Simulation summary

crystal & case & functional & remark & transition-state energy referenced to the vapor-phase reactant [eV] \\
\hline
the reaction CH3CH(CH3)OH* → CH3CH(CH2)OH* + H* on Ru(0001) precovered with 1.3 dmbd per nm² & 1.59 nm² cell, dmbd: 2,3-dimethylbutadiene & optB88-vdW//rev-vdW-DF2 & the same calculation in rev-vdW-DF2 missed its lab check on clean surfaces' barriers; any barrier to entering the layer is left out & -0.04 \\
CH$_3$CH(CH$_3$)OH* dissociation to CH$_3$CH(CH$_2$)OH* + H* on F/Rh(111) with 9.9 F atoms/nm² & cell cross-section 1.01 nm^2 & optB88-vdW//rev-vdW-DF2 & the same calculation in rev-vdW-DF2 missed its lab check on clean surfaces' barriers; any barrier to entering the layer is left out & -0.83 \\